Simulation summary

ordered Mg₀.₅Cd₀.₅Se [P3m1] was studied in vdW-DF, where its volume per atom equals 29.3 Å3/atom.